Calculated properties

crystal & symmetry & case & functional & remark & result \\
\hline
gaseous GeF4(OH2) & - & name: aquatetrafluorogermanium & ωB97M-V//ωB97X-D3(BJ) & - & weight of O-centered 2p orbitals in the vertical-ionization hole orbital 58 %; weight of F-centered 2p orbitals in the vertical-ionization hole orbital 41 %; √⟨r²⟩ of the orbital emptied upon vertical ionization 1.7 Å \\
(001)-oriented polar orthorhombic Hf$_{0.5}$Zr$_{0.5}$O$_{2}$ (space group Pca2_1) between short-circuited (110)-oriented molybdenum electrodes & - & 8 cation planes thick, ordered alloy, bcc Mo strained to fit the film, abrupt single-domain model, polarization counted from cubic fluorite, with 1 O added for each outermost cation at its top interface, at the bottom electrode & PBEsol with a finer k-mesh on r2SCAN+rVV10 geometries & the same calculation in r2SCAN+rVV10 missed its lab check; includes any change in the interface's bonding & change in electron Schottky barrier height on polarization reversal (P away from minus toward the electrode) 0.17 eV \\
polar orthorhombic (Pca21) Hf0.5Zr0.5O2 with Gd on 3.12% of the cation sites and Ta on 3.12% of the cation sites & - & stress-free, one quasi-random Hf15Zr15GdTaO64 cell & r2SCAN+rVV10 & - & average effective coordination number of Ta 6.6; mean Ta bond length 2.046 Å; average effective coordination number of O 3.4; mean O bond length 2.137 Å \\
a-In–Ga–Zn–O with cation ratio In:Ga:Zn = 3:1:2 & - & In atom (neighbours O at 2.11, 2.13, 2.27, 2.30 and 2.34 Å; H at 1.85 Å; nearest metal Zn at 3.05 Å; 1.85 Å from the defect) at an O vacancy holding one H (charge -1; as H on metal; the missing O was bonded to 4 In; nearest metals In at 1.9 Å, In at 2.0 Å, In at 2.3 Å, In at 2.3 Å and Ga at 3.5 Å) & r2SCAN & not checked against measurements; a learned potential made the glass; metals trap two of the electrons, and in HSE06 such forms are almost never as stable as charge +1; without the cell's charged background, about 0.2 eV higher per unit of positive charge; with the core hole its sign may differ & In 1s binding energy shift without final-state effects, relative to the In average in the defect-free film 0.33 eV; defect-induced initial-state shift in the In 1s binding energy of the same atom -0.01 eV \\
Si$_{0.5}$Ge$_{0.5}$(100)-(2×1) surface, each dimer atom capped by one F & - & etch step F2(g) → F (on its neighbour Si and a further Si) + F (on its neighbour Si), with the surface's Si-Si parted (the first reaction of F2 near the Ge-Si dimer bond of (*Si)2(*SiF)GeF), four-coordinate germanium site, initial bond distances 1.74 Å to fluorine and 2.40, 2.41 and 2.46 Å to silicon, 1.22 nm² cell & transition-state theory on RPBE//r2SCAN+rVV10 & r2SCAN+rVV10 missed its lab check on barriers; another bond may react more easily; one random arrangement of the alloy; the saddle may be that of another motion & log10 of the rate per vacant site in s⁻¹ for barrier crossing from the gas phase, 1 Torr and 25 °C -2.4; log10 of the rate per vacant site in s⁻¹ for barrier crossing from the gas phase, 1 Torr and 250 °C 0.1; log10 of the rate per vacant site in s⁻¹ for barrier crossing from the gas phase, 1 Torr and 600 °C 1.6 \\
amorphous indium zinc oxide with an atomic In:Zn ratio of 2:1 & - & In atom (bonded to 6 O; 3.77 Å from the defect) at interstitial H (charge -1; as H on metal; nearest metals In at 1.8 Å, In at 2.1 Å, In at 2.7 Å, Zn at 3.1 Å and Zn at 3.4 Å) & LAK on r2SCAN geometries & such values missed their lab check, which had only other elements; a learned potential made the glass; usually not the lowest form at this charge & ¹¹⁵In C_Q -218 MHz \\
an isolated pair of neutral Sr and Sb atoms & - & lowest electronic state found, head-on collision, by centre-of-mass energy & scalar-relativistic Hartree-Fock & not checked against measurements & r$_{min}$(E = 1 eV) 2.630 Å; r$_{min}$(E = 3 eV) 2.350 Å; r$_{min}$(E = 10 eV) 1.938 Å; r$_{min}$(E = 30 eV) 1.591 Å; r$_{min}$(E = 100 eV) 1.244 Å; r$_{min}$(E = 300 eV) 0.953 Å \\
aqueous cleavage of the Si-N bond of Si(OPO(OH)2)(OH)2-NHSiH3 (a cluster model of nitride in phosphoric acid) by HF with H3O⁺ & - & 3 extra explicit H2O, [preassociated etchant] = 1 M, associative mechanism & r2SCAN-D4/SMD//B3LYP-D4 & this method missed its lab check; ωB97M-V's Si-N barriers are far below those from measured etch rates & Gibbs free energy barrier at 25 °C (largest rise from the reactants or any preceding minimum) 14.9 kJ mol⁻¹; per-bond log10 TST rate (rate in s⁻¹) for 1 M preassociated etchant at T = 25 °C 10.2 \\
hexagonal La$_{2}$O$_{3}$ & P$\bar{3}$m1 & (H$_\text{i}$ + N$_\text{O}$) complex, charge 0, at a 6-fold site of O, C3v symmetry, atom: the defect's H, with 1 N and 3 La as neighbours & r2SCAN & - & ω$_{E}$ (stiffest axis, all other atoms clamped) 3279 cm^-1; ν̃_E (intermediate-stiffness axis, all other atoms fixed) 806 cm^-1; Einstein wavenumber along the softest principal axis (all other atoms fixed) 792 cm^-1 \\
O interstitial in an amorphous In-Ga mixed oxide (In:Ga = 1:1 by moles of metal) & - & site forming a peroxide in charge state 0, one O bonded to Ga (1.90 Å) and In (2.43 Å), the other to two In (2.12 and 2.14 Å) & DD-PBE0 & a learned potential made the glass; not checked against measurements, and a related check on crystals missed; a single hole may be bound too weakly; one site in one model & effective Hubbard correlation energy U of the defect -0.80 eV \\
polar orthorhombic (Pca21) HfO2 with Mg on 6.25% of the cation sites and compensating vacancies on 3.12% of the O sites & - & stress-free, one quasi-random Hf30Mg2O62 cell, single domain, axis 1 the long one and 3 along the polarization as counted from fluorite & LDA & not checked against measurements & elastic tensor component C$_{11}$ 386 GPa; elastic tensor component C$_{22}$ 394 GPa; elastic tensor component C$_{33}$ 402 GPa; elastic tensor component C$_{23}$ 138 GPa; elastic tensor component C$_{13}$ 126 GPa; elastic tensor component C$_{12}$ 158 GPa \\
NH$_{2}$/NH-terminated amorphous Si$_{3}$N$_{4}$ (4.3 NH$_{2}$/nm², 4.3 NH/nm²) & - & reaction Mo(C6H6)2 → Mo(C6H6)* + C6H6 at a full inhibitor layer of acetylacetone (enol) (bound by Hacac + NH2* → C5H7O2* + NH3; 3.4 per nm²), less one molecule per cell,, 1.16 nm² supercell & HSE06-D3(BJ)//r2SCAN+rVV10 & not checked against measurements; a structure isn't fully relaxed; an unconfirmed saddle; its edge-sharing tetrahedra may be unusually reactive; one patch of a glass that a learned potential made; the slab has a lower form & TS energy relative to separated reactants 2.13 eV; ΔE$_{TS}$ = E$_{TS}$(with inhibitor) − E$_{TS}$(without inhibitor), best site on each surface 1.05 eV \\
the 180° domain wall on (10-10) in wurtzite ZnO & - & the zigzag inversion boundary IDB*, at -4% biaxial strain across the polar axis & HSE06 on r2SCAN+rVV10 geometries & not checked against measurements & domain wall formation energy per unit area 176.8 mJ/m²; ΔE‡ for a one-step displacement of the whole domain wall, per wall area 380.6 mJ/m² \\
*CH$_{3}$C(C)CHC + *O → *CH$_{2}$C(C)CHC + *OH on Ru(0001) & - & - & optB88-vdW//rev-vdW-DF2 & not checked against measurements & reaction energy E$_{rxn}$, non-interacting separate adsorbates 0.71 eV \\
N-doped Σ5 (001) twist grain boundary of bcc Mo & - & solute coverage of 1.01 nm⁻² & PBEsol & the same calculation in r2SCAN missed its lab check & segregation energy at the most stable site, relative to the most stable site in bulk Mo (negative = bound) -2.60 eV \\
the gas-phase dissociative electron attachment e⁻ + MoO2Cl2(SMe2) → MoO2Cl(SMe2)⁻ + Cl & - & - & PBE0-D3(BJ)//ωB97X-D3(BJ) & not checked against measurements & minimum energy thermochemically required for the reaction at 0 K 1.79 eV \\